Computed values

amorphous-phase InGaZnO4, Ga atom (neighbours O at 1.84, 1.85 and 1.87 Å; H at 1.69 Å; nearest metal Ga at 2.97 Å; 1.69 Å from the defect) at interstitial H (charge -1; as H on metal; nearest metals Ga at 1.7 Å, Zn at 1.7 Å, Ga at 3.0 Å, In at 3.3 Å and Ga at 3.4 Å)
functional: r2SCAN
remark: not checked against measurements; a learned potential made the glass; the structure isn't a minimum in HSE06; usually not the lowest form at this charge; without the cell's charged background, about 0.2 eV higher per unit of positive charge; with the core hole its sign may differ
initial-state gallium 1s core-electron binding energy minus its mean value in the film without defects: -0.03 eV
change in the atom's initial-state Ga 1s binding energy on introducing the defect: 0.04 eV